[r2SCAN] TiCrRuSi in F-43m: calculated band gap = 0.00 eV
[HSEsol] CuFe₂Se₄Tl in No. 144: calculated band gap = 1.42 eV
[HSE06] AuORb₃ in No. 62: calculated band gap = 1.69 eV
[r²SCAN+U+rVV10] NiO₅PSb in No. 15: calculated band gap = 3.41 eV
[HSE06] AlBiO₃ in No. 8: calculated band gap = 3.10 eV
[r²SCAN+rVV10] Ga3Se4 in P-1: calculated band gap = 0.33 eV
[r²SCAN+U+rVV10] W2MoO7 in P1: calculated band gap = 1.25 eV
[r2SCAN] HfZr3C2 in R-3m, no spin: calculated band gap = 0.00 eV
[r2SCAN] InSn₃V₂ in No. 65: calculated band gap = 0.00 eV
[HSE06 with spin-orbit coupling] Ag2ZnSiS4 in I-4: calculated band gap = 2.82 eV; vs expt.: Ag2ZnSiS4 (monoclinic, Pc): band gap 3.28 eV (direct)
[r²SCAN+U] BaO₁₆V₆ in No. 2: calculated band gap = 1.95 eV
[r²SCAN+rVV10] HgMg₂O₃ in No. 164: calculated band gap = 1.96 eV